Simulation summary

orthorhombic Ba$_{3}$Sr$_{2}$Pd in Immm by BEEF-vdW (remark: doubtful: it includes the strain energy of another functional's geometry) → formation energy from the elements -0.23 eV per atom
tetragonal CdZn$_{2}$SeTe$_{2}$(100) surface in I$\bar{4}$m2, film thickness 4.3 Å by HSEsol → electron affinity (EA) 3.23 eV
tetragonal Mg$_{3}$MnO$_{4}$ in I4/mmm by r²SCAN+rVV10 (remark: not the ground state) → maximum local spin moment 4.334 μ_B
SnTe2 in R-3m, sheet, 1 layer by HSE06+D3(BJ) → near-Fermi-level density of states (DOS, window half-width ≈ 0.2 eV) 0.269 states/eV per atom
MnFe$_{2}$Al$_{3}$, (101) thin film, ~8 Å thick ({310} of the parent cubic lattice), outermost Al replaced by Cd by hybrid DFT (HSE06) → near-Fermi-level density of states (DOS, window half-width ≈ 0.2 eV) 0.260 states/eV per atom, spin polarization near the Fermi level -14.51 %, maximum local spin moment 4.015 μ_B
monoclinic Sc$_{6}$S$_{5}$ in C2/m, $\mathrm{S_{i}}^{0}$ defect, supercell of 33 atoms, under sulfur-rich conditions by MS-PBEl (remark: doubtful: it includes the strain energy of another functional's geometry) → ΔE$_{f}$ -3.36 eV
monoclinic ordered Hf$_{0.5}$Zr$_{0.5}$PtS$_{4}$ in P2/m by SOGGA11-X → calculated band-gap energy 3.07 eV
orthorhombic TiNbWRu in Pmmm, $\mathrm{Va_{W}}^{0}$ defect, 32-site supercell by DFT (r2SCAN) → mean outward displacement of first-shell atoms from the defect site -0.064 angstrom, maximum host-atom displacement 0.067 angstrom